Cu12Zn3Ge [P4/mmm] by r2SCAN => unscreened free-carrier plasma energy ħω_p 7.56 eV, minimum Drude plasma frequency over polarization directions 7.11 eV, lowest plasmon energy ħω_pl 12.91 eV, −ε1/ε2 at 633 nm 2.4, absorptance averaged over the solar spectrum in the opaque limit 20 %, luminous transmittance of a 10 nm thick film 42 %
La5 Se6 Y1 [C2/m] by r²SCAN+rVV10 => unscreened free-carrier plasma energy ħω_p 5.01 eV, lowest plasmon energy ħω_pl 11.52 eV, −ε1/ε2 at 633 nm 0.67, absorptance averaged over the solar spectrum in the opaque limit 41 %, luminous transmittance of a 10 nm thick film 70 %, spectral width of the hyperbolic regime 0.00 eV
Si6 Ta1 W2 [C222] by r2SCAN => unscreened free-carrier plasma energy ħω_p 2.97 eV, minimum Drude plasma frequency over polarization directions 2.21 eV, absorptance averaged over the solar spectrum in the opaque limit 51 %, luminous transmittance of a 10 nm thick film 16 %, spectral width of the hyperbolic regime 0.05 eV, average interband contribution to Im(ε) in the 800–2500 nm range 12
Mo1 Ru3 [Pmmn] by r2SCAN => unscreened free-carrier plasma energy ħω_p 5.91 eV, minimum Drude plasma frequency over polarization directions 5.06 eV, lowest plasmon energy ħω_pl 10.89 eV, absorptance averaged over the solar spectrum in the opaque limit 31 %, luminous transmittance of a 10 nm thick film 9 %, spectral width of the hyperbolic regime 0.00 eV